[rev-vdW-DF2] sodium hexafluoroiridate(IV) (space group P-31m), at 10 gigapascals: N(E) within ~0.2 eV of E_F = 0.804 states/eV per atom, spin polarization around the Fermi energy = -96.90 %, maximum spin magnetic moment on a single atom = 0.690 μB
[HSE03] tetracyanoethylene (space group P21/c): calculated electronic band gap = 3.00 eV
[LDA] Mo2RhAl (space group P4/mmm), lattice fixed to that of Mo2RhCo: N(E) within ~0.2 eV of E_F = 0.659 states/eV per atom, Fermi-surface average of v_F = 3.092 10⁵ m/s
[PBEsol+DMFT] MnCoBi3 (space group Cmmm), under +3.6% shear between [001] and [010]: largest long-lived d-shell local moment in the paramagnetic state = 3.744 μB, maximum instantaneous local moment of a d shell = 3.851 μB